DFT results

| formula | space group | case | theory | remark | magnetic moment per atom [μB per atom] | lab value |
|---|---|---|---|---|---|---|
| HfVS₄ | P2/m, no. 10 | atomically thin sheet, 2 layers | LDA | - | 0.12 | - |
| B20 MnSi | P213 | - | r2SCAN | - | 0.97 | saturation moment per atom 0.2 μB (B20, spontaneous moment per Mn; helimagnetic in zero field) |
| HfWFe₄ | P6₃mc, no. 186 | - | PBEsol | doubtful | 0.17 | - |
| Mn₂AlSb | P2₁, no. 4 | (001) facet, 9.9 Å film | revPBE | - | 1.40 | - |